Computed values

Calculations on In5AlN6 (Cm, no. 8) (ε_[100] = +1.5%, uniaxial) with DFT-PBEsol yield a longest N–X distance (X = first-shell neighbor) of 2.227 angstrom and an average transverse strain of -0.455 %.
Calculations on KEuAu2As2 (P-3m1, no. 164) with PET-OMat-S (machine-learned potential) (remark: without LO-TO splitting) yield a maximum zone-center phonon frequency (no LO-TO splitting) of 165 1/cm.